compound; symmetry; case; method; remark; net unpaired spin on all hafnium atoms combined [electrons]; net unpaired spin on all oxygen atoms combined [electrons]
HfO2 (hafnium dioxide); Pca21, #29; vacancy–vacancy complex (V_Hf–V_O), S = 1/2 center of charge -1 and roughly C1 symmetry, on the O site coordinated by 3 Hf at 2.10 Å on average; r2SCAN on HSE06 geometries; "this charge is never the stable one; the electron may be partly the host's own"; -0.03; 1.03